Simulation summary

Formula  Space group  System  Theory  Remark  Substitution energy [eV]
Li2Mg3As2Se  P4/mmm  iodine incorporated on the selenium sublattice, 1 in 4  PBE+D3(BJ)  doubtful: it includes the strain energy of another functional's geometry  0.9
CuAu-I-type Ga2SbAs  -  selenium incorporated on the antimony sublattice, 1 in 8  PET-OMat-S (machine-learned potential)  -  -0.6
Al3B2P5  Cm  sulfur incorporated on the phosphorus sublattice (next to 1 Al and 3 B), 1 in 15  DFT (PBE)  -  0.6
cotunnite (PbCl2)  -  gold incorporated on the lead sublattice, 1 in 8  PET-OMat-S (machine-learned potential)  doubtful: it relaxed to a cell whose proportions differ from the given one's by over 8%  3.3
MgZn5O6  Cm  lithium incorporated on the zinc sublattice (site 1 of 5), 1 in 15  DFT (PBE)  doubtful: it includes the strain energy of another functional's geometry  0.8
Zn2Sn3O8  P6_3mc  indium incorporated on the zinc sublattice (6-fold site), 1 in 4  MACE-MPA-0 (machine-learned potential)  -  -0.4
GeSi5N8  I-4  Bi substituting for Si (site 1 of 2), 1 in 10  MACE-MPA-0 (machine-learned potential)  -  5.3
Ge2Si3C3Sn2  P3m1  phosphorus incorporated on the carbon sublattice (site 1 of 3), 1 in 9  PET-OMAD-S (machine-learned potential)  -  -0.4
MgCu3S2Se2  P3m1  silver incorporated on the magnesium sublattice, 1 in 4  DFT (PBE)  doubtful: it includes the strain energy of another functional's geometry  3.0
MgCd2ZnO4  P3m1  Ga substituting for Cd (site 1 of 2), 1 in 8  DFT-LDA  doubtful: it includes the strain energy of another functional's geometry  -2.1
FeCo3B2  Fmm2  manganese incorporated on the iron sublattice, 1 in 6  DFT (PBE)  -  -0.2
Ga2AlSb3  P1  Ge substituting for Ga (site 2 of 4), 1 in 8  SevenNet-l3i5 (machine-learned potential)  -  0.7
epsilon-W2C  -  boron incorporated on the carbon sublattice (site 2 of 2), 1 in 9  DFT (PBE)  -  -0.3
In2Ga2P3As  R3m  Si substituting for P (next to 3 Ga and 1 In), 1 in 12  r2SCAN meta-GGA  -  1.6
MoN  P6_3/mmc  oxygen incorporated on the nitrogen sublattice, 1 in 16  WC  doubtful: it includes the strain energy of another functional's geometry  -0.2
Ba3SrNb2O9  P-3m1  titanium incorporated on the niobium sublattice, 1 in 4  DFT (PBE)  doubtful  1.6
SnGe2O6  C2  silver incorporated on the tin sublattice, 1 in 4  r2SCAN+D3(BJ)-ATM  -  7.9
SnSSe  I41md  Bi substituting for Sn, 1 in 8  PET-OMAD-S (machine-learned potential)  -  0.9
WSeTe  P-6m2  As substituting for Se, 1 in 8  rev-vdW-DF2  -  1.2
TaNbVN3  P3m1  antimony incorporated on the tantalum sublattice, 1 in 4  DFT-LDA  -  5.8
NaLiCr2F8  Immm  Pb substituting for Cr, 1 in 6  WC  doubtful: it includes the strain energy of another functional's geometry  2.5
InGa3O6  Cm  phosphorus incorporated on the oxygen sublattice (site 6 of 6), 1 in 18  SevenNet-l3i5 (machine-learned potential)  -  4.4
MnTe  Cmcm  iodine incorporated on the tellurium sublattice, 1 in 16  r2SCAN meta-GGA  doubtful: it includes the strain energy of another functional's geometry  -0.2
InGa2PAs2  Cm  Ge substituting for P, 1 in 5  MS2  doubtful: it includes the strain energy of another functional's geometry  1.6
W3GeSi5  Fmm2  arsenic incorporated on the silicon sublattice (next to 3 Ge, 2 Si and 5 W), 1 in 15  PW91  doubtful: it includes the strain energy of another functional's geometry  1.1
Ga3As2Bi  P1  zinc incorporated on the gallium sublattice (site 5 of 6), 1 in 12  DFT-LDA  doubtful: it includes the strain energy of another functional's geometry  0.3
hexagonal GeSb4Te7  P-3m1  bismuth incorporated on the tellurium sublattice (site 3 of 4), 1 in 21  DFT-LDA  doubtful: it includes the strain energy of another functional's geometry  0.8
chalcopyrite AgGaSe2  -  arsenic incorporated on the selenium sublattice, 1 in 16  DFT-LDA  doubtful: it includes the strain energy of another functional's geometry  1.3
Zr3CN  R3c  oxygen incorporated on the nitrogen sublattice, 1 in 6  MACE-MPA-0 (machine-learned potential)  -  -1.7
Sn2STe  R-3m  bismuth incorporated on the tin sublattice, 1 in 14  DFT (PBE)  doubtful: it includes the strain energy of another functional's geometry  0.7
2H-WTe2  -  bismuth incorporated on the tellurium sublattice, 1 in 16  rev-vdW-DF2  -  1.5
YScAlN3  P3m1  sulfur incorporated on the nitrogen sublattice (next to 3 Al and 3 Sc), 1 in 12  vdW-DF-cx  doubtful: it includes the strain energy of another functional's geometry  1.3